[DFT-r2SCAN] intermetallic IrAl [Pm-3m], copper diffusion via vacancies, substitutional on the Ir site, paired with V_Ir: Bader charge of Cu in the lowest-energy configuration = -0.64 e, μ(Cu) in the lowest-energy state = 0 Bohr magnetons, defect relaxation volume in the ground state = -6.2 Å³, shortest Cu-Al distance in the lowest-energy state = 2.54 Å, shortest Cu-Ir distance in the lowest-energy state = 2.94 Å
[r2SCAN on r2SCAN+rVV10 geometries] bare Cu2O(111), surface Cu atom (bonded to O, and to O of the adsorbate; 0.6 Å below the adsorbate-free surface's top heavy atom) beside reacted MeSO3H (split into CH3O3S (on Cu) and H (on O)), coverage 0.81 per nm² (remark: another termination may be more stable; the surface is metastable, as it has a lower form; includes a rearrangement of the slab; other products may be lower): ground-state QTAIM charge of Cu = 0.57 e, atoms-in-molecules (AIM) charge on Cu with the core vacancy present and its charge counted = 1.14 e
[r2SCAN on r2SCAN+rVV10 geometries] bare Cu(100), surface Cu atom (bonded to 8 Cu, and to Br of the adsorbate; level with the adsorbate-free surface's top heavy atom; one of 4 alike) beside reacted HBr (split into Br (on Cu) and H (on Cu)), coverage 0.99 per nm² (remark: other products may be lower): ground-state QTAIM charge of Cu = 0.10 e, atoms-in-molecules (AIM) charge on Cu with the core vacancy present and its charge counted = 0.58 e
[DFT-r2SCAN] ruthenium silicide RuSi [Pm-3m], Cu(Si): QTAIM atomic charge q(Cu) = 0.20 e, local magnetic moment on Cu = 0 Bohr magnetons, trace of the relaxation volume tensor = -1.2 Å³, d_min(Cu-Ru) = 2.59 Å, d_min(Cu-Si) = 2.86 Å
[DFT-r2SCAN] Mo [Im-3m], (100) cleavage through a layer of substitutional Cu on Mo sites, Cu at the cleaved surface after relaxation, Cu areal density 2.52 nm⁻², i.e. 1 per 4 in-plane primitive cells, uncharged cell, interlayer spacing 1.58 Å at the cut (remark: r2SCAN probably overstates the clean faces' magnetism): QTAIM atomic charge q(Cu) = -0.39 e, d_min(Cu-Mo) = 2.617 Å, Cu height above the topmost host atom = -0.01 Å
[DFT-r2SCAN] titanium boride TiB2 [P6/mmm], added Cu atom, occupying a B site after displacing its B atom: QTAIM atomic charge q(Cu) = -0.62 e, local magnetic moment on Cu = 0 Bohr magnetons, trace of the relaxation volume tensor = 17.7 Å³, d_min(Cu-B) = 1.89 Å, d_min(Cu-Ti) = 2.41 Å
[DFT-r2SCAN] intermetallic ScAl [Pm-3m], copper diffusion via vacancies, substitutional on the Sc site, paired with V_Sc: QTAIM (Bader) net atomic charge of Cu at the saddle point = -1.08 e, μ(Cu) at the transition state = 0 Bohr magnetons, saddle-point relaxation volume = -10.7 Å³, closest Cu-Al contact in the saddle-point configuration = 2.57 Å, closest Cu-Sc contact in the saddle-point configuration = 2.89 Å